Calculated properties

[PBE] ordered Ti0.5Zr0.5O2 (P-4m2) (remark: doubtful: it includes the strain energy of another functional's geometry): ΔEf = -3.10 eV per atom [experiment: ZrTiO4 (Pbcn): formation enthalpy = -2024.1 kJ/mol (298 K)]
[r2SCAN] YPdGa2 (Cmmm) (remark: doubtful: it includes the strain energy of another functional's geometry): ΔEf = -0.82 eV per atom
[r2SCAN] ordered Sn0.5Ge0.5Se2 (Cmmm): ΔEf = -0.06 eV per atom
[revPBE] KLiTaNbO6 (R3) (remark: doubtful): ΔEf = -2.39 eV per atom
[PBEsol] Sr2OCl2 (Cmmm): ΔEf = -2.53 eV per atom
[PBE] Ta2Se5 (Pmm2): ΔEf = -0.36 eV per atom
[PET-OMat-S (machine-learned potential)] breithauptite (NiSb): ΔEf = -0.26 eV per atom [experiment: formation enthalpy = -66 kJ/mol (hexagonal, 298 K)]
[PBE+D3(BJ)] ordered In0.125Ga0.875Se (P3m1): ΔEf = -0.54 eV per atom
[PBE] SiO2 (Pna21): ΔEf = -2.81 eV per atom [experiment: SiO2 (α-quartz, P3121): formation enthalpy = -217 kcal/mol, or -3.137 eV/atom (298 K)]
[PW91] TaNb2Ru3 (P4/mmm) (remark: doubtful: it includes the strain energy of another functional's geometry): ΔEf = -0.25 eV per atom
[PBEsol] TaNbSe5 (Amm2): ΔEf = -0.38 eV per atom
[LDA] SnSe (P63mc): ΔEf = -0.21 eV per atom [experiment: SnSe (Pnma): formation enthalpy = -88.6 kJ/mol]
[PBEsol] Ti2CoAl3 (Pmm2): ΔEf = -0.39 eV per atom
[WC] In3GaTe2Se2 (F222): ΔEf = -0.32 eV per atom
[r2SCAN] ordered Zr0.5Hf0.5Se2 (P-4m2) (remark: doubtful: it includes the strain energy of another functional's geometry): ΔEf = -1.24 eV per atom
[PET-MAD-S 1.6 (machine-learned potential)] ordered Al0.875Ga0.125As (Pm): ΔEf = -0.59 eV per atom
[PBE+U] Eu2NdCo3Ga (Cmcm): ΔEf = -0.09 eV per atom
[PBE] InPb2N (P63/mmc): ΔEf = 0.39 eV per atom
[PBE] InGa2SbAs2 (P3m1) (remark: doubtful: it includes the strain energy of another functional's geometry): ΔEf = -0.22 eV per atom
[LDA] SbB3N4 (Pmm2) (remark: doubtful: it includes the strain energy of another functional's geometry): ΔEf = -0.31 eV per atom
[r2SCAN+D3(BJ)] AlAs (Cmcm) (remark: doubtful: it includes the strain energy of another functional's geometry): ΔEf = -0.27 eV per atom [experiment: AlAs (F-43m): formation enthalpy = -27.8 kcal/mol (298 K)]
[MACE-MPA-0 (machine-learned potential)] ordered Mg0.6Zn0.4O (I4/mmm): ΔEf = -2.27 eV per atom
[PBEsol] Mg6SSe3Te2 (P3m1): ΔEf = -1.09 eV per atom
[rSCAN] HfCrCN (P3m1) (remark: doubtful: it includes the strain energy of another functional's geometry): ΔEf = -0.46 eV per atom
[PBE] Cr6Ni16Si7 G phase: ΔEf = -0.32 eV per atom
[PBE] Na2NbSbO6 (R-3), ordered R-3 structure with 100% unlike-atom pairs: ΔEf = -2.06 eV per atom
[SevenNet-0 (machine-learned potential)] Sr3HfTi2O9 (P4/mmm): ΔEf = -3.24 eV per atom
[SevenNet-l3i5+D3(BJ) (machine-learned potential)] beta-NaFeO2-type LiInSe2: ΔEf = -0.86 eV per atom
[PBE] K2AuCl3 (P-3m1) (remark: doubtful: it includes the strain energy of another functional's geometry): ΔEf = -1.24 eV per atom
[revPBE] TiW (Pm-3m) (remark: doubtful: it includes the strain energy of another functional's geometry): ΔEf = 0.11 eV per atom
[PET-OMat-S (machine-learned potential)] In6GaSbAs6 (R3m): ΔEf = -0.22 eV per atom
[RPBE] B2 CoFe (Pm-3m): ΔEf = -0.09 eV per atom